formula	space group	case	functional	remark	result
CdGa2SnAs4	I-42m	Bi substituting for Sn, 1 in 5	r2SCAN+rVV10	doubtful: it includes the strain energy of another functional's geometry	energy of substitution 1.33 eV
CsRbCd2P2	P-3m1	(11-20) surface, 6.6 Å film	HISS	-	electron affinity (EA) 2.62 eV